Computed values

According to derived from AMSET without the carriers' screening of phonons (r2SCAN's bands fitted to HSE06's, with spin-orbit coupling), and from the phonons' Boltzmann equation (r2SCAN), CdZnSbAs in P2_1/c, No. 14 has a ZT_max (p-type, T = 600 K, κph scaled from 300 K) of 1.10. According to derived from AMSET without the carriers' screening of phonons (r2SCAN's bands fitted to HSE06's, with spin-orbit coupling), and from the phonons' Boltzmann equation (r2SCAN+rVV10), YAgTe2 in P-421m (temperature: 300) has a ZT_max (p-type, T = 600 K, κph scaled from 300 K) of 0.68. According to derived from AMSET without the carriers' screening of phonons (r2SCAN's bands fitted to HSE06's, with spin-orbit coupling), and from the phonons' Boltzmann equation (r2SCAN), Na2InGaGe4 in Cc, No. 9 (temperature: 300) has a ZT_max (p-type, T = 600 K, κph scaled from 300 K) of 2.07. According to derived from AMSET without the carriers' screening of phonons (r2SCAN's bands fitted to HSE06's, with spin-orbit coupling), and from the phonons' Boltzmann equation (r2SCAN+rVV10), In3AsSe3 in Cm, No. 8 has a ZT_max (p-type, T = 600 K, κph scaled from 300 K) of 0.36. According to derived from AMSET without the carriers' screening of phonons (r2SCAN's bands fitted to HSE06's, with spin-orbit coupling), and from the phonons' Boltzmann equation (r2SCAN+rVV10), Ba2LaAg5Se6 in C2/m has a ZT_max (p-type, T = 600 K, κph scaled from 300 K) of 0.27. According to derived from AMSET without the carriers' screening of phonons (r2SCAN's bands fitted to HSE06's, with spin-orbit coupling), and from the phonons' Boltzmann equation (r2SCAN), AgCu2PSe4 in Pmn2_1, No. 31 (temperature: 300) has a ZT_max (p-type, T = 600 K, κph scaled from 300 K) of 1.40. At the derived from AMSET without the carriers' screening of phonons (r2SCAN's bands fitted to HSE06's, with spin-orbit coupling), and from the phonons' Boltzmann equation (r2SCAN+U) level, AgCu3O2 in R-3m, No. 166 (temperature: 300) shows a ZT_max (p-type, T = 600 K, κph scaled from 300 K) of 0.39. According to derived from AMSET without the carriers' screening of phonons (r2SCAN's bands fitted to HSE06's, with spin-orbit coupling), and from the phonons' Boltzmann equation (r2SCAN), sulvanite-type Cu3VTe4 (temperature: 300) has a ZT_max (p-type, T = 600 K, κph scaled from 300 K) of 0.52. At the derived from AMSET without the carriers' screening of phonons (r2SCAN's bands fitted to HSE06's, with spin-orbit coupling), and from the phonons' Boltzmann equation (r2SCAN) level, CuAuGa2Te4 in Pc, No. 7 (temperature: 600, bands: hse06, carriers: holes, doping: 19) shows a ZT_max (p-type, T = 600 K, κph scaled from 300 K) of 1.15. According to derived from AMSET without the carriers' screening of phonons (r2SCAN's bands fitted to HSE06's, with spin-orbit coupling), and from the phonons' Boltzmann equation (r2SCAN+rVV10), CaPb4Se5 in R-3m has a ZT_max (p-type, T = 600 K, κph scaled from 300 K) of 0.2. According to derived from AMSET without the carriers' screening of phonons (r2SCAN's bands fitted to HSE06's, with spin-orbit coupling), and from the phonons' Boltzmann equation (r2SCAN+rVV10), InSbSi2Te6 in R3 (temperature: 300) has a ZT_max (p-type, T = 600 K, κph scaled from 300 K) of 0.69. At the derived from AMSET without the carriers' screening of phonons (r2SCAN's bands fitted to HSE06's, with spin-orbit coupling), and from the phonons' Boltzmann equation (r2SCAN+rVV10) level, MgCd3Sb4 in Pc, No. 7 (temperature: 300) shows a ZT_max (p-type, T = 600 K, κph scaled from 300 K) of 0.7. At the derived from AMSET without the carriers' screening of phonons (r2SCAN's bands fitted to HSE06's, with spin-orbit coupling), and from the phonons' Boltzmann equation (r2SCAN+rVV10) level, TlIn3S3 in Pnnm, No. 58 (temperature: 300) shows a ZT_max (p-type, T = 600 K, κph scaled from 300 K) of 0.34. At the derived from AMSET without the carriers' screening of phonons (r2SCAN's bands fitted to HSE06's, with spin-orbit coupling), and from the phonons' Boltzmann equation (r2SCAN+rVV10) level, Ge8Se7S in P-1, No. 2 shows a ZT_max (p-type, T = 600 K, κph scaled from 300 K) of 0.4. At the derived from AMSET without the carriers' screening of phonons (r2SCAN's bands fitted to HSE06's, with spin-orbit coupling), and from the phonons' Boltzmann equation (r2SCAN) level, CdAsP in I2_12_12_1, No. 24 (temperature: 300) shows a ZT_max (p-type, T = 600 K, κph scaled from 300 K) of 0.53. At the derived from AMSET without the carriers' screening of phonons (r2SCAN's bands fitted to HSE06's, with spin-orbit coupling), and from the phonons' Boltzmann equation (r2SCAN) level, Ag2ZnSiTe4 in I-42m, No. 121 (temperature: 300) shows a ZT_max (p-type, T = 600 K, κph scaled from 300 K) of 0.67.